Calculated properties

1. ScInO3 [#155]: HSEsol calculated band gap 4.18 eV
2. InScN2 [#166], ε_biax = +0.8% in the (0001) plane: DFT (PBE) calculated band gap 1.97 eV
3. sanmartinite (WZnO4), [100]–[010] shear strain: +4.5%: HSE06@PBE calculated band gap 4.69 eV
4. MgZnTe2 [P3m1]: PBE0 calculated band gap 2.76 eV